DFT results

When Ag$_{2}$Bi$_{4}$Se$_{7}$ (R$\bar{3}$m, no. 166) is calculated with r2SCAN+D4, the density is 7.67 g/cm³ and the states at Fermi level is 0.054 per eV per atom.
We ran r2SCAN meta-GGA on MnAl$_{2}$ (I4/mmm, no. 139) (non-spin-polarized) and found that its density is 4.66 g/cm³, its cohesive energy is 3.53 eV/atom and its states at Fermi level is 2.236 per eV per atom.
We ran r2SCAN meta-GGA on Mn$_{2}$CoAlC (P4/mmm, no. 123) and found that its density is 5.91 g/cm³, its energy above competing phases is 138 meV/atom, its cohesive energy is 4.60 eV/atom and its states at Fermi level is 0.55 per eV per atom.
We ran r2SCAN meta-GGA on tetragonal Mo2B (I4/mcm) and found that its density is 9.24 g/cm³, its cohesive energy is 6.14 eV/atom and its states at Fermi level is 0.66 per eV per atom. In the lab, it shows a density of 9.3 g/cm³.
When AgMn$_{4}$AsTe$_{3}$ (Pmm2, no. 25) is calculated with r2SCAN+rVV10, the density is 5.61 g/cm³, the energy above competing phases is 97 meV/atom and the cohesive energy is 3.45 eV/atom.
When Sc3GaN4 (R-3m) is calculated with r2SCAN meta-GGA, the density is 4.98 g/cm³, the energy above competing phases is 141 meV/atom and the cohesive energy is 5.92 eV/atom.
When Ca$_{2}$Al$_{2}$SiO$_{6}$(OH)$_{2}$ (I$\bar{4}$2m, no. 121) is calculated with r2SCAN meta-GGA, the density is 2.83 g/cm³, the energy above competing phases is -2 meV/atom and the cohesive energy is 5.78 eV/atom. In experiments on Ca2Al2SiO6(OH)2 (kamaishilite), the density is 2.82 g/cm³ (calculated from X-ray cell).
We ran r2SCAN meta-GGA on hexagonal MnNiGa (P63/mmc) and found that its density is 7.83 g/cm³, its energy above competing phases is -29 meV/atom, its cohesive energy is 3.94 eV/atom and its states at Fermi level is 0.39 per eV per atom.
We ran r2SCAN+U on La$_{3}$Mn$_{2}$Os$_{3}$O$_{14}$ (C2, no. 5) and found that its density is 7.73 g/cm³ and its energy above competing phases is 13 meV/atom.
We ran r2SCAN meta-GGA on YCuGa$_{4}$ (Cmcm, no. 63) and found that its density is 6.86 g/cm³, its energy above competing phases is 40 meV/atom, its cohesive energy is 3.64 eV/atom and its states at Fermi level is 0.31 per eV per atom.
We ran r2SCAN+rVV10 on Ni2GeTe5 (R3m) and found that its density is 7.20 g/cm³, its energy above competing phases is 22 meV/atom, its cohesive energy is 3.48 eV/atom and its states at Fermi level is 0.44 per eV per atom.
When ZrAu$_{2}$Al$_{2}$ (Pbcm, no. 57) is calculated with r2SCAN meta-GGA, the density is 10.21 g/cm³, the energy above competing phases is 19 meV/atom, the cohesive energy is 4.52 eV/atom and the states at Fermi level is 0.48 per eV per atom.